{"compound": "Cr3Ir", "space_group": "Immm", "method": "DFT (r2SCAN)", "density of states within about 0.2 eV of the Fermi level [states/eV per atom]": 1.020, "mean Fermi velocity [10⁵ m/s]": 3.124}